4H-SiC [P63mc], S on C's site next to vanadium (V, which isn't a vacancy) on Si's site, 4H polytype, charge 0, spin 3/2, on the quasi-cubic site of C and the quasi-cubic site of Si, about Cs symmetry, nucleus: V with 4 C at 2.02 to 2.49 Å and 1 S at 2.30 Å, part of the defect and with the most spin; r²SCAN on HSE06 geometries (remark: transition-metal guests' couplings missed their lab check; the orbital term is left out, and may be large); Fermi contact contribution to the ⁵¹V hyperfine coupling -35.5 MHz; dipolar ⁵¹V hyperfine coupling T (A∥ = a_iso + 2T) -7.23 MHz